First-principles data

Q: What does HSE06 on r²SCAN+rVV10 geometries give for a free-standing (001) film of 2 cation layers cut from polar orthorhombic (Pca21) HfO2 (polar axis c, with 2 × (O replaced by 2 F) on each face per 26 Å² cell, faces named by its polarization as cut) (remark: not checked against measurements; the film left that phase as it relaxed, and what it became depends on the search)?
A: The excess energy per surface area (mean of both faces, relative to the crystal and free HF and H2O at 0 K) is -1.461 J/m², the energy relative to the bulk monoclinic (P21/c) phase and free HF and H2O at 0 K is -1122.5 meV per cation and the vacuum level at the polarization's positive face minus that at its negative face is 0.00 eV.

Q: What does LDA on r²SCAN+rVV10 geometries give for a free-standing ZrO$_2$ slab (parent phase: polar orthorhombic Pca21, orientation: (101), cation layers: 8) (polar axis ∥ c, double-sided H$_2$O adsorption at 4 per 37 Å² per face) (remark: not checked against measurements; includes the effect of the field from its faces' net charge; it may have no barrier to the lower form; only metastable)?
A: The excess energy per surface area (mean of both faces, relative to the crystal and free H2O at 0 K) is -0.805 J/m² and the energy relative to the bulk monoclinic (P21/c) phase and free H2O at 0 K is -192.7 meV per cation.

Task: estimate the HSE06 on r²SCAN+rVV10 geometries result for a free-standing (001) slab of tetragonal (P42/nmc) Hf$_{0.5}$Zr$_{0.5}$O$_2$ with 6 cation layers (indices in the a, b, c = 3.6, 3.6, 5.2 Å setting, Hf/Zr alternating plane by plane, after adsorption of 3 H$_2$O per side per 26 Å² cell) (remark: not checked against measurements; the film left that phase as it relaxed, and what it became depends on the search).
Answer: excess energy per surface area (mean of both faces, relative to the crystal and free H2O at 0 K) -0.455 J/m² and energy relative to the bulk monoclinic (P21/c) phase and free H2O at 0 K 2.9 meV per cation